Calculated properties

crystal, symmetry, functional, lowest optical phonon frequency at Γ (imaginary shown as negative) [cm-1]
Ge₂Si₂Y₃, C2/m, PET-OMat-S (machine-learned potential), 96.44
BiInSn, F4̄3m, PBEsol, 69.54
CuGe₂Pt₃Sc₃, P6̄2m, PBEsol, 52.53
FeNiSi₂Zr, I4̄m2, MACE-MPA-0 (machine-learned potential), 123.3
BeMgTe₄Zn₂, P3m1, PBEsol, 31.22
AlGePt₄Sc₂, Amm2, MACE-MPA-0 (machine-learned potential), 64.62
CoH₆LiNa₂, P3̄m1, PBEsol, 140.5
GeNiPt₅Si₂, Amm2, PBEsol, 51.86
CSe₂TaV, P3m1, rVV10, 99.94
Mg4ScSe5, I4/mmm, PET-OMat-S (machine-learned potential), 58.32
ZnCN2, R-3m, PET-MAD-S 1.6+D3(BJ) (machine-learned potential), 171.9
MgMoZr₂, P4/mmm, PBEsol, 98.13
Ge₃Ta₄V, I4/mcm, PET-OMAD-S (machine-learned potential), 77.04
Ca₄In₂O, I4₁/amd, PBEsol, 62.34
AuPd₂Te₆, P3̄1m, PET-OMAD-S (machine-learned potential), 44.42
GeInS₃, C2/m, MACE-MPA-0+D3(BJ) (machine-learned potential), 24.71
As₂SeSiY₄, I4̄m2, PBEsol, 95.16
CuGaIrZn, I4̄m2, MACE-MPA-0 (machine-learned potential), 69.77
FeIn₂Se₄ (iron indium selenide), I4̄2m, PBEsol, 56.10
CuF₆NiSr, C2, PBEsol, 82.73
Cd₅SSeTe₃, Cm, PET-OMat-S (machine-learned potential), 29.87
KCdSbCl6, P312, MACE-MPA-0 (machine-learned potential), 28.79
NbTe₅, Cmcm, rVV10, 22.78
Ga₂In₃P₅, Imm2, PBEsol, 58.98